Calculated properties

At the r2SCAN+rVV10 level, XeF₂ on α-cristobalite SiO₂ (101) with 4.9 CH₃ groups bonded to Si per square nanometre (molecular adsorption, coverage 0.61 nm⁻²) (remark: at best metastable, as a reacted form is lower in r2SCAN+rVV10) shows a shortest nonbonded distance from adsorbate Xe to surface O of 3.43 Å and a largest change in Xe-F bond length on adsorption of 0.010 Å.